According to MS1, Zn_Mn (site 2 of 2) in triclinic Mn3Rb2O4 [P-1] (1 of 12 replaced) (remark: not the ground state) has a net spin moment of the cell of 55 μB and a largest spin moment on one atom of 4.457 μB.
At the GGA-PBEsol level, orthorhombic SnAu3 [Cmcm] shows a density of states within about 0.4 eV of the Fermi level of 0.397 states/eV per atom.
At the MS1 level, a slab cut parallel to the (010) plane of Ni5Si (ca. 11 Å thick) shows a density of states within about 0.2 eV of the Fermi level of 0.580 states/eV per atom, a spin polarisation near the Fermi level of -39.76 % and a largest spin moment on one atom of 0.609 μB.
At the SCAN level, rhombohedral ReZnF6 [R-3] shows a largest spin moment on one atom of 2.524 μB.